* BaHF [No. 216]: LDA (remark: doubtful) hole mass (harmonic mean over directions) 4.738 m_e